IrCoCr2 (space group P4/mmm)
functional: r2SCAN
η of the EFG at Co: 0.18